First-principles data

With DFT-PBEsol, we obtain for Lu₄N₂O₃ in C2/m an energy of formation of -2.62 eV/atom.

Calculations on BaLaMg2 in P4/mmm with MS0 yield an energy of formation of -0.03 eV/atom.

With hybrid DFT (HSE06), we obtain for SnRh₂Ba in R3̄m an energy of formation of -0.60 eV/atom.

With DFT (r2SCAN), we obtain for AlMo₄SiN₂ in P6̄m2 an energy of formation of -0.20 eV/atom.

With DFT (r2SCAN), we obtain for Al₃InPSb₃ in R3m an energy of formation of -0.31 eV/atom.

Calculations on InTeS in Cmcm with DFT (r2SCAN) yield an energy of formation of -0.46 eV/atom.

Calculations on ordered In₀.₆Ga₀.₄As in R3m with SG4 (remark: doubtful: it includes the strain energy of another functional's geometry) yield an energy of formation of -0.17 eV/atom.

Calculations on In4SbP3 in Pm-3m with DFT-PBEsol yield an energy of formation of 0.06 eV/atom.

Calculations on Sn₂Cu₂Pd in P6̄m2 with DFT-PBEsol yield an energy of formation of -0.14 eV/atom.

With DFT-PBEsol, we obtain for GaInRb₂H₄ in Amm2 an energy of formation of -0.20 eV/atom.

Calculations on AlGa₂NP₂ in I4̄m2 with DFT-PBEsol yield an energy of formation of -0.34 eV/atom.

Calculations on NiRh₂Ti in P4/mmm with r²SCAN+rVV10 yield an energy of formation of -0.62 eV/atom.

Calculations on Bi₂Mg₂NaK in P4mm with hybrid DFT (HSE06) yield an energy of formation of -0.54 eV/atom.

With hybrid DFT (HSE06), we obtain for ZnAgPtPd in I4/mmm an energy of formation of -0.44 eV/atom.

Calculations on Ga₆InP₇ in R3m with PBEsol+D3 (remark: doubtful: it includes the strain energy of another functional's geometry) yield an energy of formation of -0.35 eV/atom.

Calculations on W2MoS4Se2 in P-6m2 with DFT (LDA) (remark: doubtful: it includes the strain energy of another functional's geometry) yield an energy of formation of -0.92 eV/atom.

Calculations on Bi₂Zr₂ZnMg in Imma with optPBE-vdW yield an energy of formation of -0.33 eV/atom.

With DFT-PBEsol, we obtain for SnZr₂ in Cmmm an energy of formation of -0.53 eV/atom.

With MACE-MPA-0 (machine-learned potential), we obtain for Lu₂AsBi in R3̄m an energy of formation of -1.09 eV/atom.

With OFR2, we obtain for Ag₃Pd₂La in P6/mmm an energy of formation of -0.41 eV/atom.

With hybrid DFT (HSE06), we obtain for YAcNa₂S₄ in P2/m (remark: doubtful: it includes the strain energy of another functional's geometry) an energy of formation of -1.99 eV/atom.

With DFT (r2SCAN), we obtain for SrAg₂O₂ in C2/c (remark: doubtful) an energy of formation of -1.28 eV/atom.

With DFT-PBEsol, we obtain for NiPdGe₂Si₂ in R3̄m an energy of formation of -0.26 eV/atom.

Calculations on CaPt2BP in I4mm with DFT-PBEsol yield an energy of formation of -0.68 eV/atom.